Calculated properties

rhombohedral CaYTeSe(11-20) slab (R3m, No. 160), 6.3 Å slab / r2SCAN / density of states within about 0.2 eV of the Fermi energy 0.464 states/eV per atom
MnFe2Co3 (Cmmm), (010) surface, 6.0 Å film / SOGGA / density of states within about 0.2 eV of the Fermi energy 1.127 states/eV per atom / spin polarization near the Fermi level -23.52 % / maximum local spin moment 2.752 Bohr magnetons
tetragonal Ca4Mg(110) slab (P-421c, No. 114), 19.9 Å slab / HSE06 / density of states within about 0.2 eV of the Fermi energy 0.851 states/eV per atom
tetragonal PtNi2Cu5(100) slab (I4/mmm, No. 139), 9.0 Å slab / HISS (remark: doubtful) / density of states within about 0.2 eV of the Fermi energy 0.252 states/eV per atom